| compound | system | functional | calculated density [g/cm^3] | average nearest-neighbor distance [Å] | shortest Ba–neighbor distance in the first coordination shell [Å] | distance from Ba to its farthest first-shell neighbor [Å] | ⟨ε_⊥⟩ [%] |
|---|---|---|---|---|---|---|---|
| cubic antiperovskite Ba3SnO | -3% uniaxial deformation along [001] | r²SCAN | 5.649 | 2.926 | 2.650 | 2.753 | 0.754 |